According to r2SCAN meta-GGA, a free-standing (101) nanofilm (thickness 1.87 nm) of copper dialuminide (I4/mcm) (30 atomic planes, Al termination top and bottom, bulk-truncated d12(Al–Cu) = 0.34 Å, 300 K, I ∥ [010]) (remark: not checked against measurements) has a ballistic conductance normalised to width of 14.1 G₀/nm, a specific ballistic conductance Gb/A of 0.582 ×10¹⁵ S/m², a (G_bal/A)/(G_bal/A)_bulk of 0.627 and a conductivity relative to bulk at the same constant relaxation time of 0.393.

According to ωB97M-V//ωB97X-D3(BJ), loss of H⁻ from gaseous AlH(NiPr2)⁻ to give Al(NiPr2) (remark: not checked against measurements) has a 0 K dissociation energy of 2.04 eV.

At the BEEF-vdW on rescaled rev-vdW-DF2 geometries level, substitutional O at the Si site 0.6 Å below the Co/Si-terminated CoSi(100) surface (structural relaxation displaces oxygen from the site) (remark: the same calculation in rev-vdW-DF2 missed its lab check on pure metals) shows an impurity segregation energy, E(this site) − E(same site type 4.4 Å deep) of -2.31 eV.

According to DFT (PBEsol), Li and P co-doped wurtzite GaN (12.5% and 12.5% of cation sites, respectively) (unstressed, disorder represented by a single Ga36Li6P6N48 quasirandom cell) (remark: not checked against measurements) has a √(C33^D/ρ) of 7.35 km/s.

At the harmonic transition-state theory on r2SCAN+rVV10//rev-vdW-DF2 level, Al–acac bond scission (Al(acac)I2* → AlI2* + acac*) over Al/Ir-terminated IrAl(110) (acac: acetylacetonate) (remark: the same calculation in rev-vdW-DF2 missed its lab check on barriers; the barrier may be far too high, as the path may not begin at the reactant's lowest pose; DFT didn't follow the whole path) shows a base-10 logarithm of the forward reaction rate constant in s⁻¹ at 200 °C of 1.1, a base-10 logarithm of the forward reaction rate constant in s⁻¹ at 300 °C of 3.2, a base-10 logarithm of the forward reaction rate constant in s⁻¹ at 400 °C of 4.7, a log10 of the reverse rate constant in s⁻¹ at 300 °C, per site at unit coverages of 9.7 and a log10 of the reaction probability per incident gas molecule at 300 °C of 0.0.

At the transition-state theory on r2SCAN-D4//PBE0-D3(BJ) level, the gas-phase reaction WHBr4 → WBr3 + HBr (remark: not checked against measurements; the products need a change of spin) shows a log10 of the HPL rate constant k∞ in s⁻¹ at 200 °C of -8.1, a log10 of the HPL rate constant k∞ in s⁻¹ at 300 °C of -4.2 and a log10 of the HPL rate constant k∞ in s⁻¹ at 400 °C of -1.4.

According to unimolecular rate theory on CCSD(T)//PBE0-D3(BJ), gaseous Al(CH3CH(CH2)CH3)2(CH2CHCH2) (10 Pa in 100 Pa N2) (remark: the same calculation in ωB97M-V missed its lab check on main-group rates) has a decadic logarithm of the maximum total rate coefficient for single-step unimolecular decomposition in s⁻¹ at 100 °C of -2.7, a decadic logarithm of the maximum total rate coefficient for single-step unimolecular decomposition in s⁻¹ at 200 °C of 0.7, a decadic logarithm of the maximum total rate coefficient for single-step unimolecular decomposition in s⁻¹ at 300 °C of 2.9, a decadic logarithm of the maximum total rate coefficient for single-step unimolecular decomposition in s⁻¹ at 400 °C of 4.5 and a minimum possible temperature for the overall single-step unimolecular decomposition rate to reach 0.01 s⁻¹ of 115 °C.

According to ωB97M-V//ωB97X-D3(BJ), the gas-phase dissociation MoCl4(OtBu) → MoCl3(OtBu) + Cl (remark: not checked against measurements) has a BDE at 0 K of 2.30 eV.

At the r2SCAN meta-GGA level, the K interstitial in wurtzite zinc oxide (P6_3mc) (at the lowest point of the migration energy curve) (remark: a rival form or path lies close; not checked against measurements) shows a lowest principal value of the elastic dipole tensor for q = +1, EF = E_VBM (positive = expansive) of 15.9 eV, a middle eigenvalue of the elastic dipole tensor, charge state +1, EF at the valence band maximum (positive for lattice expansion) of 17.5 eV and a P_max(q = +1, EF = E_VBM), largest eigenvalue of the elastic dipole tensor (positive = expansion) of 24.2 eV.

According to HSE06 hybrid DFT, the C interstitial in zincblende gallium arsenide (charge 0, spin 1, about Cs symmetry, nucleus: As with 4 Ga at 2.42 to 2.46 Å, 4.91 Å from the atom with the most spin, mean of 2 alike) has a quadrupole coupling constant e²qQ/h of ⁷⁵As of 16.4 MHz, an EFG asymmetry (Vxx − Vyy)/Vzz of 0.76, a spin-up minus spin-down electron count in the atom's Voronoi cell of 0.029 electrons, a Ns↑ − Ns↓ in the atom's PAW sphere of 0.003 electrons, a p-orbital spin population in the atom's PAW sphere of 0.012 electrons and a Nd↑ − Nd↓ in the atom's PAW sphere of 0.001 electrons.

At the r2SCAN ΔSCF on r2SCAN+rVV10 geometries level, a C atom (in C2H6N; bonded to 3 H and N; one of 2 alike) of reacted Ta(NMe2)5 (split into C8H24N4Ta (on Si and Ti) and C2H6N (on Ti)) on bare, unpassivated (001) surface of the C54 polymorph of TiSi2 (surface coverage 0.64 nm⁻²) (remark: its lab check passed, but had no case like this; the thin slab distorts; the surface is metastable, as it has a lower form; other products may be lower) shows a C 1s core-level binding energy relative to EF (calibrated against one experimental peak) of 285.48 eV.

At the HSE06 on r2SCAN geometries level, an O atom (bonded to 1 In and 2 Ga; 3.07 Å from the defect) at an O vacancy (charge +2; the missing O was bonded to 2 In and 1 Ga; nearest metals In at 2.3 Å, In at 2.5 Å, Ga at 3.0 Å, In at 3.2 Å and Ga at 3.4 Å) in amorphous InGaZnO4 (remark: such values missed their lab check; a learned potential made the glass) shows a C_Q (e²qQ/h) of ¹⁷O of 5.89 MHz.